First-principles data

According to r2SCAN meta-GGA, In2(CN2)3 (P63/mcm) has a mass density of 3.79 g/cm^3, an energy above the convex hull of competing phases of 68 meV atom⁻¹ and an energy of cohesion of 5.09 eV per atom. As measured, ZnSnP2 (I-42d) has a density of 4.53 g/cm³ (chalcopyrite, from lattice constants). At the r²SCAN+rVV10 level, chalcopyrite ZnSnP2 (I-42d) shows a mass density of 4.57 g/cm^3, an energy above the convex hull of competing phases of -31 meV atom⁻¹ and an energy of cohesion of 3.32 eV per atom. According to r²SCAN+U, MnIn2O4 (Fd-3m) has a mass density of 6.25 g/cm^3 and an energy above the convex hull of competing phases of -6 meV atom⁻¹. According to r2SCAN meta-GGA, Sr2CrGeO6 (Fm-3m) has a mass density of 5.92 g/cm^3, an energy above the convex hull of competing phases of 69 meV atom⁻¹, an energy of cohesion of 5.35 eV per atom and a DOS at the Fermi level of 0.36 per eV per atom. According to r2SCAN meta-GGA, Mn2Ga9 (P21/c) has a mass density of 6.58 g/cm^3, an energy above the convex hull of competing phases of 103 meV atom⁻¹, an energy of cohesion of 2.93 eV per atom and a DOS at the Fermi level of 0.32 per eV per atom. At the r²SCAN+rVV10 level, Hg3Te2S (P-4m2) shows a mass density of 7.83 g/cm^3, an energy above the convex hull of competing phases of 32 meV atom⁻¹, an energy of cohesion of 1.87 eV per atom and a DOS at the Fermi level of 0.01 per eV per atom. At the r²SCAN+rVV10 level, ScGaS3 (Cmc21) shows a mass density of 3.22 g/cm^3, an energy above the convex hull of competing phases of 13 meV atom⁻¹ and an energy of cohesion of 4.80 eV per atom. Experiment gives Nb2S3 (phase not stated) a density of 5.9 g/cm³ (pycnometry). At the r2SCAN meta-GGA level, Nb2S3 (P-31m) shows a mass density of 5.16 g/cm^3, an energy above the convex hull of competing phases of 64 meV atom⁻¹, an energy of cohesion of 5.62 eV per atom and a DOS at the Fermi level of 0.30 per eV per atom. At the GGA-PBEsol level, NaMg3Pt2Ga2 (P3m1) shows a mass density of 7.14 g/cm^3, an energy above the convex hull of competing phases of 69 meV atom⁻¹ and a DOS at the Fermi level of 0.45 per eV per atom. At the r2SCAN meta-GGA level, Co5Ge (C2/m) shows a mass density of 9.11 g/cm^3 and a DOS at the Fermi level of 0.671 per eV per atom. As measured, Ta2C (hexagonal L'3 type, P63/mmc) has a density of 15.017 g/cm³ (calculated from lattice constants). At the GGA-PBEsol level, Ta2C (P-3m1) shows a mass density of 15.14 g/cm^3, an energy above the convex hull of competing phases of 77 meV atom⁻¹ and a DOS at the Fermi level of 0.41 per eV per atom. According to GGA-PBEsol, La3As2Se (Immm) has a mass density of 6.36 g/cm^3, an energy above the convex hull of competing phases of -4 meV atom⁻¹ and a DOS at the Fermi level of 0.32 per eV per atom. At the revTPSS level, NaAuIn3Pb (Cmcm) shows a mass density of 8.49 g/cm^3 and a DOS at the Fermi level of 0.29 per eV per atom. At the r2SCAN meta-GGA level, CuTi4Te8 (P3m1) shows a mass density of 6.02 g/cm^3, an energy above the convex hull of competing phases of 42 meV atom⁻¹, an energy of cohesion of 3.86 eV per atom and a DOS at the Fermi level of 0.47 per eV per atom. According to r²SCAN+rVV10, Ag2GeTeS2 (Imm2) has a mass density of 5.35 g/cm^3, an energy above the convex hull of competing phases of 37 meV atom⁻¹ and an energy of cohesion of 3.38 eV per atom. At the r2SCAN meta-GGA level, WP8O12 (R-3m) shows a mass density of 3.45 g/cm^3, an energy above the convex hull of competing phases of 75 meV atom⁻¹ and an energy of cohesion of 4.98 eV per atom.